| Crystal | Case | Method | Remark | Enthalpy at 298 K relative to the separated reactants [kJ/mol] |
|---|---|---|---|---|
| product complex of the gas-phase abstraction Ni(tmeda)Cl2 + OH → Ni(CH3N(CH3)CH2CHN(CH3)CH3)Cl2 + H2O | doublet; tmeda: tetramethylethylenediamine | ωB97M-V//ωB97X-D3(BJ) (ωB97X-V for some structures) | not checked against measurements; spin-contaminated | -164.4 |